Simulation summary

Calculations on Au on Si's site next to In on Si's site in diamond cubic Si [Fd-3m] (charge -2) with DFT (r2SCAN) (remark: such values missed their lab check; one k-point can split like atoms by about 0.3 eV; the frozen core may make Si's shifts 10 to 20% too large) yield an initial-state Si 2p BE shift vs. pristine bulk (one atom, 2.8 Å from defect center) of -1.06 eV, an initial-state Si 2p core-level binding-energy shift relative to the perfect crystal, averaged over 2 atoms 2.9 Å from the defect center of -1.08 eV, an initial-state Si 2p core-level binding-energy shift relative to the perfect crystal, averaged over 2 atoms 3.2 Å from the defect center of -0.85 eV, an initial-state Si 2p BE shift vs. pristine bulk (one atom, 3.3 Å from defect center) of -0.88 eV, an initial-state Si 2p core-level binding-energy shift relative to the perfect crystal, averaged over 2 atoms 4.0 Å from the defect center of -0.67 eV and an initial-state Si 2p core-level binding-energy shift relative to the perfect crystal, averaged over 2 atoms 4.2 Å from the defect center of -0.55 eV.